Simulation summary

Formula & System & Functional & Remark & Result \\
\hline
bare Ru(0001) & (benzene)(1,3-cyclohexadiene)ruthenium adsorbed on a full inhibitor layer of acetylacetone (enol) (bound by Hacac → C5H7O2* + ½ H2; 2.5 per nm²), 1.57 nm² cell & transition-state theory on rev-vdW-DF2//r2SCAN+rVV10 & not checked against measurements; with estimated vibrations & molecular desorption activation energy from the local Arrhenius slope at 250 °C 0.65 eV; decadic logarithm of the molecular desorption rate constant in s⁻¹ at 150 °C 10.2; decadic logarithm of the molecular desorption rate constant in s⁻¹ at 250 °C 11.7; decadic logarithm of the molecular desorption rate constant in s⁻¹ at 350 °C 12.7 \\
amorphous SiO2 with 4.1 OH per nm² & (2,4-dimethylpentadienyl)(ethylcyclopentadienyl)ruthenium adsorbed on a full inhibitor layer of butylphosphonic acid (bound by BuPO3H2 + OH* → PC4H10O3* + H2O; 3.4 per nm²), 1.45 nm² cell & transition-state theory on optB88-vdW//r2SCAN+rVV10 & not checked against measurements; one patch of a glass that a learned potential made; the slab has a lower form; with estimated vibrations & molecular desorption activation energy from the local Arrhenius slope at 250 °C 0.96 eV; decadic logarithm of the molecular desorption rate constant in s⁻¹ at 150 °C 7.4; decadic logarithm of the molecular desorption rate constant in s⁻¹ at 250 °C 9.6; decadic logarithm of the molecular desorption rate constant in s⁻¹ at 350 °C 11.1 \\
a-Al2O3 (7.2 OH/nm²) & MoCl5 adsorbed on a full inhibitor layer of phenol (bound by phenol + OH* → C6H5O* + H2O; 3.6 per nm²), less one molecule per cell,, surface cell area 1.11 nm² & transition-state theory on optB88-vdW//r2SCAN+rVV10 & not checked against measurements; one patch of a glass that a learned potential made; the slab has a lower form; with estimated vibrations & molecular desorption activation energy from the local Arrhenius slope at 400 °C 1.42 eV; decadic logarithm of the molecular desorption rate constant in s⁻¹ at 250 °C 3.9; decadic logarithm of the molecular desorption rate constant in s⁻¹ at 400 °C 7.0; decadic logarithm of the molecular desorption rate constant in s⁻¹ at 550 °C 8.9 \\
clean (110) surface of tungsten & MoCl5 adsorbed on a full inhibitor layer of HCOOH (bound by HCOOH → CHO2* + ½ H2; 7.4 per nm²), surface cell area 1.48 nm² & transition-state theory on r2SCAN+rVV10 & not checked against measurements; with estimated vibrations & molecular desorption activation energy from the local Arrhenius slope at 400 °C 1.85 eV; log₁₀ of the Arrhenius prefactor for desorption of the intact molecule, in s⁻¹, at 400 °C 17.7; decadic logarithm of the molecular desorption rate constant in s⁻¹ at 250 °C -0.2; decadic logarithm of the molecular desorption rate constant in s⁻¹ at 400 °C 3.8; decadic logarithm of the molecular desorption rate constant in s⁻¹ at 550 °C 6.3 \\
hydroxylated m-ZrO2(-111) with 4.5 bridging OH/nm² & MoCl5 adsorbed on a full inhibitor layer of acetylacetone (enol) (bound by Hacac + OH* → C5H7O2* + H2O; 3.0 per nm²), less one molecule per cell,, surface cell area 1.33 nm² & transition-state theory on r2SCAN+rVV10 & not checked against measurements; the reference layer relaxed to a lower form; with estimated vibrations & molecular desorption activation energy from the local Arrhenius slope at 400 °C 0.63 eV; log₁₀ of the Arrhenius prefactor for desorption of the intact molecule, in s⁻¹, at 400 °C 16.5; decadic logarithm of the molecular desorption rate constant in s⁻¹ at 250 °C 10.4; decadic logarithm of the molecular desorption rate constant in s⁻¹ at 400 °C 11.8; decadic logarithm of the molecular desorption rate constant in s⁻¹ at 550 °C 12.7 \\
amorphous Si3N4, surface groups: 4.3 NH2/nm² + 4.3 NH/nm² & (2,4-dimethylpentadienyl)(ethylcyclopentadienyl)ruthenium adsorbed on a full inhibitor layer of acetic acid (bound by AcOH + NH2* → C2H3O2* + NH3; 4.3 per nm²), less one molecule per cell,, surface cell area 1.16 nm² & transition-state theory on ωB97M-V//r2SCAN+rVV10 & not checked against measurements; one patch of a glass that a learned potential made; the slab has a lower form; with estimated vibrations & molecular desorption activation energy from the local Arrhenius slope at 250 °C 1.05 eV; decadic logarithm of the molecular desorption rate constant in s⁻¹ at 150 °C 6.4; decadic logarithm of the molecular desorption rate constant in s⁻¹ at 250 °C 8.8; decadic logarithm of the molecular desorption rate constant in s⁻¹ at 350 °C 10.4 \\
clean (111) surface of copper & HfCl4 adsorbed on a full inhibitor layer of pyridine (bound by pyridine → C5H4N* + ½ H2; 4.7 per nm²), less one molecule per cell,, surface cell area 1.48 nm² & transition-state theory on rev-vdW-DF2//r2SCAN+rVV10 & not checked against measurements; it binds more strongly between the inhibitors; rates may be too high at low temperature; with estimated vibrations & molecular desorption activation energy from the local Arrhenius slope at 250 °C 0.50 eV; decadic logarithm of the molecular desorption rate constant in s⁻¹ at 150 °C 10.0; decadic logarithm of the molecular desorption rate constant in s⁻¹ at 250 °C 11.2; decadic logarithm of the molecular desorption rate constant in s⁻¹ at 350 °C 11.9 \\
a-HfO2 (6.7 OH/nm²) & HfCl4 adsorbed on a full inhibitor layer of CF3COOH (bound by CF3COOH + OH* → C2O2F3* + H2O; 4.2 per nm²), less one molecule per cell,, surface cell area 1.19 nm² & transition-state theory on r2SCAN+rVV10 & not checked against measurements; one patch of a glass that a learned potential made; with estimated vibrations & molecular desorption activation energy from the local Arrhenius slope at 250 °C 0.80 eV; log₁₀ of the Arrhenius prefactor for desorption of the intact molecule, in s⁻¹, at 250 °C 18.2; decadic logarithm of the molecular desorption rate constant in s⁻¹ at 150 °C 8.7; decadic logarithm of the molecular desorption rate constant in s⁻¹ at 250 °C 10.5; decadic logarithm of the molecular desorption rate constant in s⁻¹ at 350 °C 11.8 \\
bare Mo(110) & MoOCl4 adsorbed on a full inhibitor layer of butanal (bound by butanal → C4H7O* + ½ H2; 5.9 per nm²), 1.54 nm² cell & transition-state theory on optB88-vdW//r2SCAN+rVV10 & not checked against measurements; each molecule is taken to wait as the bound ion; the adsorbed precursor is ionized, so this holds only at about one per cell; with estimated vibrations & molecular desorption activation energy from the local Arrhenius slope at 400 °C 1.76 eV; decadic logarithm of the molecular desorption rate constant in s⁻¹ at 250 °C -0.5; decadic logarithm of the molecular desorption rate constant in s⁻¹ at 400 °C 3.4; decadic logarithm of the molecular desorption rate constant in s⁻¹ at 550 °C 5.8 \\